compound, system, functional, remark, log10 of the uptake rate on TiN(100) over that on SiO2 (250 °C), log10 of the uptake rate on TiN(100) over that on SiO2 (400 °C)
bare TiN(100) vs. amorphous SiO2 (4.1 OH nm⁻²), "initial uptake of MoCl5 after the inhibitor butyl(dimethylamino)dimethylsilane (100 Pa; a layer with a one-molecule gap in each cell wherever it stays), precursor pressure at the surface 10 Pa", transition-state theory on r2SCAN+rVV10 (no better than guessing on published processes), "this method missed its lab check on sticking probabilities; first steps on ideal surfaces, not a film's selectivity; one patch of a glass that a learned potential made; the slab has a lower form; this approach missed its lab check on selectivity; uptake on SiO2 is rough; uptake on TiN(100) may be too high", 4.9, 4.9